Simulation summary

When Y2Cu2O5 [#12] is calculated with r2SCAN+U, the electrons per atom (filled shells, Y 4d) is 1.2, the band centre from the valence band top (filled shells, Y 4d) is -3.23 eV, the electrons per atom (filled shells, Cu 3d) is 9.2, the band centre from the valence band top (filled shells, Cu 3d) is -3.83 eV, the electrons per atom (filled shells, O 2p) is 5.0 and the band centre from the valence band top (filled shells, O 2p) is -2.69 eV. When BaSrAl2Si2 [#164] is calculated with DFT-r2SCAN, the interband ε2 (0.5 eV) is 7.1, the interband ε2 (0.75 eV) is 7.9, the interband ε2 (1 eV) is 11, the interband ε2 (1.25 eV) is 7.6, the interband ε2 (1.5 eV) is 5.4 and the interband ε2 (2 eV) is 7.3. We ran DFT-r2SCAN on CaPtZnGa2 [#44] and found that its mean Bader basin volume (Ca) is 14.0 Å³, its mean Bader basin volume (Pt) is 27.3 Å³, its mean Bader basin volume (Zn) is 15.9 Å³ and its mean Bader basin volume (Ga) is 19.0 Å³. We ran DFT-r2SCAN on BaGdO3 [#167] and found that its plasma frequency is 3.00 eV, its rms Fermi velocity is 4.63 ×10⁵ m/s, its resistivity times mean free path is 26.3 ×10⁻¹⁶ Ω m² and its spin polarisation of current is 100 %. We ran r2SCAN+rVV10 on C20H25NO4 [P1] and found that its mean electron mass is 5.40 electron masses. When CaV3O(PO4)3 [#4] is calculated with DFT-HSE06, the sizes of the largest moments within atomic spheres (V) is 1.59 μB. When V6AuAl [#200] is calculated with DFT-r2SCAN, the states at the Fermi level per eV per atom of its element (V 3d) is 1.38, the states at the Fermi level per eV per atom of its element (Au 5d) is 0.25 and the states at the Fermi level per eV per atom of its element (Al 3p) is 0.25. When Sc2RuGa3 [#194] is calculated with DFT-r2SCAN, the magnetisation is 0.057 T and the spin polarisation at Fermi level is 23 %. We ran DFT-r2SCAN on ZrTi2Ni [#63] and found that its bulk modulus is 126 GPa. We ran DFT-r2SCAN on CrRh3Zn2 [#65] and found that its plasma frequency is 3.52 eV, its rms Fermi velocity is 4.48 ×10⁵ m/s, its resistivity times mean free path is 18.7 ×10⁻¹⁶ Ω m², its lowest plasma frequency is 3.10 eV, its highest plasma frequency is 3.89 eV and its resistivity times mean free path along best axis is 15.6 ×10⁻¹⁶ Ω m². When Y3Rh2Ir7 [#166] is calculated with DFT-r2SCAN, the permittivity at 633 nm (ε1) is -7.9 and the permittivity at 633 nm (ε2) is 30. We ran DFT-r2SCAN on La4CS3 [#13] and found that its shear modulus is 47.0 GPa, its Young's modulus is 119 GPa, its Poisson ratio is 0.27, its density is 5.58 g/cm³, its hydrostatic bulk modulus is 84.3 GPa and its universal anisotropy index is 0.90. When Rb2AgBaCl5 [#36] is calculated with DFT-HSE06, the calculated band gap is 4.6 eV. When tennantite (Cu12As4S13) is calculated with DFT-HSE06, the calculated gap of one spin is 2.50 eV. We ran r2SCAN+rVV10 on UH12C8O6 [#2] and found that its energy above hull is 107 meV/atom, its cohesive energy is 5.01 eV/atom, its density is 3.07 g/cm³ and its formation energy with spin-orbit coupling is -0.829 eV/atom. We ran r2SCAN+U on LiInMo3O8 [P3m1] and found that its bulk modulus is 191 GPa. We ran DFT-r2SCAN on La3Zn22 [#141] and found that its states at the Fermi level is 0.29 per eV per atom. We ran r2SCAN+rVV10 shifted to the HSE06 gap on CsUS3 [#194] and found that its refractive index at long wavelengths is 2.30, its electronic permittivity is 5.31, its refractive index at 589 nm is 2.60, its birefringence at long wavelengths is 0.448, its birefringence at 589 nm is 0.757 and its onset of direct absorption at 1 per μm is 1.80 eV. When Au6ZnIn [Fmmm] is calculated with DFT-r2SCAN, the states at the Fermi level per eV per atom of its element (Au 5d) is 0.094, the states at the Fermi level per eV per atom of its element (Zn 3d) is 0.007, the states at the Fermi level per eV per atom of its element (In 5s) is 0.17 and the states at the Fermi level per eV per atom of its element (In 5p) is 0.41. When Ba2InIrO6 [C2/m] is calculated with DFT-r2SCAN, the net moment is 0.2 μB per atom. We ran DFT-r2SCAN on YNi2B2 [#15] and found that its plasma frequency is 3.44 eV, its rms Fermi velocity is 3.48 ×10⁵ m/s, its resistivity times mean free path is 15.8 ×10⁻¹⁶ Ω m², its lowest plasma frequency is 2.58 eV, its highest plasma frequency is 4.03 eV and its resistivity times mean free path along best axis is 12.1 ×10⁻¹⁶ Ω m². When Ba2CeAg2Se5 [#12] is calculated with r2SCAN+rVV10, the electrons per atom (filled shells, Ag 4d) is 9.8, the band centre from the valence band top (filled shells, Ag 4d) is -3.68 eV, the electrons per atom (filled shells, Ba 5p) is 6.0, the band centre from the valence band top (filled shells, Ba 5p) is -12.72 eV, the electrons per atom (filled shells, Ce 5d) is 2.2 and the electrons per atom (filled shells, Ce 4f) is 1.1. When MnNi14Cu [P4/mmm] is calculated with DFT-r2SCAN, the states at the Fermi level is 1.00 per eV per atom. We ran DFT-r2SCAN on Pb3Ga10GeO20 [#12] and found that its energy above hull is 0.0 meV/atom, its cohesive energy is 4.80 eV/atom, its density is 6.42 g/cm³ and its formation energy with spin-orbit coupling is -1.902 eV/atom. When 119Sn Mössbauer spectroscopy of Cu4SnP10 [#160] is calculated with DFT-r2SCAN, the isomer shift against CaSnO3 or SnO2 (Sn) is 2.52 mm/s, the quadrupole splitting (Sn) is 0.92 mm/s, the field gradient Vzz (Sn) is -11.2 ×10²¹ V/m² and the field gradient's asymmetry (Sn) is 0.00. We ran DFT-r2SCAN on Ti5FeRu4 [P4/mmm] (remark: metallic, and in good metals electrons carry most of the heat) and found that its bulk over shear modulus is 1.91, its longitudinal sound speed is 6.62 km/s, its transverse sound speed is 3.68 km/s, its mean sound speed is 4.09 km/s, its Debye temperature is 504 K and its minimum lattice thermal conductivity is 1.3 W/(m K). We ran DFT-r2SCAN on Sc2Au17 [R-3m] and found that its net moment is 0.0 μB per atom. When Tl8PaSe6 [R-3] is calculated with r2SCAN+rVV10, the site moments (Pa) is 0.96 μB. When K2AmCl8 [#12] is calculated with r2SCAN+rVV10 shifted to the HSE06 gap, the refractive index at long wavelengths is 1.80, the electronic permittivity is 3.25, the refractive index at 589 nm is 1.95, the birefringence at long wavelengths is 0.273, the birefringence at 589 nm is 0.354 and the onset of direct absorption at 1 per μm is 1.90 eV. We ran DFT-r2SCAN on Hf3AgN [Cmcm] and found that its nearest neighbours (Hf–N) is 2.23 Å and its nearest neighbours (Hf–Ag) is 2.85 Å. When Ba2SrPd [#71] is calculated with r2SCAN+rVV10, the resistivity times mean free path along worst axis is 57.8 ×10⁻¹⁶ Ω m². We ran DFT-r2SCAN on the 99Ru Mössbauer spectrum of Sc4Ru2Zn [R-3m] and found that its isomer shift against Ru metal (Ru) is 0.25 mm/s, its quadrupole coupling (Ru) is 0.14 mm/s, its field gradient Vzz (Ru) is 1.83 ×10²¹ V/m² and its field gradient's asymmetry (Ru) is 0.00.